Calculated properties

cubic yttrium sesquioxide, complex formed by an O-site vacancy and a Hf substitutional on Y, charge state +1, at the Y site coordinated by 6 O at 2.25–2.33 Å by DFT (r2SCAN) (remark: such values missed their lab check) -> initial-state O 1s core-level shift (CLS, binding-energy scale) from pristine bulk for one atom in the shell 3.6 Å from the defect center, higher in value of the shell's 2 site classes 0.30 eV, O 1s XPS binding energy shift from the pristine host (initial-state approximation, one atom 3.8 Å away from the defect center) 0.26 eV, O 1s XPS binding energy shift from the pristine host (initial-state approximation, one atom 4.6 Å away from the defect center) 0.19 eV
ordered Hf0.5Zr0.5O2 (space group #7), complex formed by an Y substitutional on Zr and a Ta substitutional on Hf, polar orthorhombic phase, alternating Hf/Zr (001) layers, charge state 0 by DFT (r2SCAN) (remark: such values missed their lab check) -> O 1s XPS binding energy shift from the pristine host (initial-state approximation, one atom 0.9 Å away from the defect center) 0.07 eV, initial-state O 1s core-level binding-energy shift relative to the perfect crystal (single atom 2.1 Å from the defect center, lower value of the 2 inequivalent sites at that distance) -0.23 eV, initial-state O 1s core-level shift (CLS, binding-energy scale) from pristine bulk for one atom in the shell 2.1 Å from the defect center, higher in value of the shell's 2 site classes 0.56 eV, O 1s XPS binding energy shift from the pristine host (initial-state approximation, one atom 2.6 Å away from the defect center) 0.24 eV, O 1s XPS binding energy shift from the pristine host (initial-state approximation, one atom 2.7 Å away from the defect center) 0.28 eV, O 1s XPS binding energy shift from the pristine host (initial-state approximation, one atom 2.8 Å away from the defect center) -0.16 eV
m-zirconium(IV) oxide, complex formed by a native O interstitial and a Hf substitutional on Zr, q = +2 by DFT (r2SCAN) (remark: such values missed their lab check) -> O 1s XPS binding energy shift from the pristine host (initial-state approximation, one atom 1.2 Å away from the defect center) 3.52 eV, O 1s XPS binding energy shift from the pristine host (initial-state approximation, one atom 1.5 Å away from the defect center) 6.01 eV, O 1s XPS binding energy shift from the pristine host (initial-state approximation, one atom 1.7 Å away from the defect center) 0.30 eV, O 1s XPS binding energy shift from the pristine host (initial-state approximation, one atom 2.2 Å away from the defect center) 0.33 eV, initial-state contribution to the O 1s XPS binding-energy shift from the pristine crystal, averaged over 2 atoms 2.5 Å from the defect centre 0.39 eV, O 1s XPS binding energy shift from the pristine host (initial-state approximation, one atom 2.9 Å away from the defect center) 3.59 eV
HfSiO4 (space group I41/amd), Al on Si's site next to F on O's site, charge 0 by DFT (r2SCAN) (remark: such values missed their lab check) -> O 1s XPS binding energy shift from the pristine host (initial-state approximation, one atom 4.1 Å away from the defect center) -0.05 eV, O 1s XPS binding energy shift from the pristine host (initial-state approximation, one atom 4.9 Å away from the defect center) 0.29 eV
rutile titanium(IV) oxide (space group #136), complex formed by an O-site vacancy and a F substitutional on O, q = +3 by DFT (r2SCAN) (remark: such values missed their lab check) -> O 1s XPS binding energy shift from the pristine host (initial-state approximation, one atom 3.3 Å away from the defect center) -0.01 eV, O 1s XPS binding energy shift from the pristine host (initial-state approximation, one atom 3.4 Å away from the defect center) -0.01 eV, initial-state O 1s core-level binding-energy shift relative to the perfect crystal (single atom 3.7 Å from the defect center, lower value of the 2 inequivalent sites at that distance) -0.08 eV, initial-state O 1s core-level shift (CLS, binding-energy scale) from pristine bulk for one atom in the shell 3.7 Å from the defect center, higher in value of the shell's 2 site classes 0.00 eV, O 1s XPS binding energy shift from the pristine host (initial-state approximation, one atom 4.0 Å away from the defect center) -0.02 eV, O 1s XPS binding energy shift from the pristine host (initial-state approximation, one atom 4.4 Å away from the defect center) 0.46 eV
hexagonal germanium(IV) oxide, complex formed by H at an interstitial site and an O-site vacancy, q = -1 by DFT (r2SCAN) (remark: such values missed their lab check) -> initial-state contribution to the O 1s XPS binding-energy shift from the pristine crystal, averaged over 2 atoms 3.4 Å from the defect centre -0.79 eV, initial-state contribution to the O 1s XPS binding-energy shift from the pristine crystal, averaged over 2 atoms 3.8 Å from the defect centre -1.13 eV, initial-state contribution to the O 1s XPS binding-energy shift from the pristine crystal, averaged over 2 atoms 4.2 Å from the defect centre -0.73 eV, initial-state contribution to the O 1s XPS binding-energy shift from the pristine crystal, averaged over 2 atoms 4.5 Å from the defect centre -0.88 eV
tetragonal strontium titanium trioxide, complex formed by H at an interstitial site and a Mg substitutional on Ti, q = -1 by DFT (r2SCAN) (remark: such values missed their lab check) -> O 1s XPS binding energy shift from the pristine host (initial-state approximation, one atom 1.3 Å away from the defect center) 0.81 eV, O 1s XPS binding energy shift from the pristine host (initial-state approximation, one atom 1.7 Å away from the defect center) -0.17 eV, initial-state contribution to the O 1s XPS binding-energy shift from the pristine crystal, averaged over 2 atoms 2.2 Å from the defect centre -0.32 eV, O 1s XPS binding energy shift from the pristine host (initial-state approximation, one atom 2.6 Å away from the defect center) -0.36 eV, O 1s XPS binding energy shift from the pristine host (initial-state approximation, one atom 2.8 Å away from the defect center) -0.32 eV, O 1s XPS binding energy shift from the pristine host (initial-state approximation, one atom 3.3 Å away from the defect center) -0.04 eV
monoclinic HfO2 (space group P21/c), Nb on Hf's site next to Y on Hf's site, charge 0 by DFT (r2SCAN) (remark: such values missed their lab check) -> O 1s XPS binding energy shift from the pristine host (initial-state approximation, one atom 4.2 Å away from the defect center) -0.15 eV
bixbyite In2O3 (space group Ia-3), Ge on In's site next to Zn on In's site, charge 0, on the In site with 6 O at 2.18 Å and the In site with 6 O at 2.13 to 2.23 Å by DFT (r2SCAN) (remark: such values missed their lab check) -> O 1s XPS binding energy shift from the pristine host (initial-state approximation, one atom 1.3 Å away from the defect center) -0.09 eV, O 1s XPS binding energy shift from the pristine host (initial-state approximation, one atom 1.4 Å away from the defect center) -0.22 eV, O 1s XPS binding energy shift from the pristine host (initial-state approximation, one atom 2.5 Å away from the defect center) 0.19 eV, initial-state O 1s core-level binding energy shift relative to the pristine crystal, averaged over 2 atoms at 2.7 Å from the defect center (lower value of 2 inequivalent site types at that distance) -0.15 eV, initial-state O 1s core-level shift (CLS, binding-energy scale) from pristine bulk for one atom in the shell 2.7 Å from the defect center, higher in value of the shell's 2 site classes 0.19 eV, O 1s XPS binding energy shift from the pristine host (initial-state approximation, one atom 3.0 Å away from the defect center) -0.17 eV
β-Ga2O3 (space group C2/m), Ge on Ga's site next to Zn on Ga's site, charge 0, on the Ga site with 4 O at 1.84 to 1.87 Å by DFT (r2SCAN) (remark: such values missed their lab check) -> O 1s XPS binding energy shift from the pristine host (initial-state approximation, one atom 1.1 Å away from the defect center) 0.17 eV, initial-state O 1s core-level binding-energy shift relative to the perfect crystal (single atom 2.3 Å from the defect center, lower value of the 2 inequivalent sites at that distance) 0.46 eV, initial-state O 1s core-level shift (CLS, binding-energy scale) from pristine bulk for one atom in the shell 2.3 Å from the defect center, higher in value of the shell's 2 site classes 0.68 eV, O 1s XPS binding energy shift from the pristine host (initial-state approximation, one atom 2.4 Å away from the defect center) -0.62 eV, O 1s XPS binding energy shift from the pristine host (initial-state approximation, one atom 2.5 Å away from the defect center) -0.43 eV, O 1s XPS binding energy shift from the pristine host (initial-state approximation, one atom 2.9 Å away from the defect center) -0.03 eV
rhombohedral lanthanum aluminium oxide, complex formed by an O-site vacancy and a Mg substitutional on Al, q = -1 by DFT (r2SCAN) (remark: such values missed their lab check) -> initial-state contribution to the O 1s XPS binding-energy shift from the pristine crystal, averaged over 4 atoms 2.2 Å from the defect centre -0.37 eV, O 1s XPS binding energy shift from the pristine host (initial-state approximation, one atom 2.9 Å away from the defect center) -0.43 eV, initial-state contribution to the O 1s XPS binding-energy shift from the pristine crystal, averaged over 2 atoms 3.3 Å from the defect centre 0.01 eV, initial-state contribution to the O 1s XPS binding-energy shift from the pristine crystal, averaged over 2 atoms 3.5 Å from the defect centre 0.06 eV
hexagonal lanthanum sesquioxide, complex formed by a native O interstitial and an Y substitutional on La, charge state +2, at the O site coordinated by 4 La at 2.37–2.45 Å by DFT (r2SCAN) (remark: such values missed their lab check) -> initial-state contribution to the O 1s XPS binding-energy shift from the pristine crystal, averaged over 2 atoms 3.8 Å from the defect centre 0.30 eV, initial-state contribution to the O 1s XPS binding-energy shift from the pristine crystal, averaged over 2 atoms 5.3 Å from the defect centre 0.36 eV
α-aluminum(III) oxide (space group #167), complex formed by a Ga substitutional on Al and a Cl substitutional on O, q = +1 by DFT (r2SCAN) (remark: such values missed their lab check) -> initial-state O 1s core-level binding energy shift relative to pristine bulk for an atom 2.1 Å from the defect center (3rd highest value among 3 inequivalent site types at that distance) 0.41 eV, initial-state ΔEB(O 1s) w.r.t. perfect crystal (one atom at r = 2.1 Å from defect center, 2nd highest value of 3 site types at this r) 0.50 eV, average O 1s BE shift vs. the defect-free crystal in the initial-state approximation (2 atoms 2.1 Å from the defect centre, highest-valued of 3 groups at this distance) 0.77 eV, O 1s XPS binding energy shift from the pristine host (initial-state approximation, one atom 2.8 Å away from the defect center) 0.50 eV, O 1s XPS binding energy shift from the pristine host (initial-state approximation, one atom 2.9 Å away from the defect center) 0.83 eV, initial-state contribution to the O 1s XPS binding-energy shift from the pristine crystal, averaged over 2 atoms 3.3 Å from the defect centre 0.45 eV